Task: estimate the ωB97X-D3(BJ) result for gaseous Mg(tBu)2 (name: bis(tert-butyl)magnesium).
Answer: Mg-C distance (center to ligand) 2.113 Å and C-Mg-C angle 180 degrees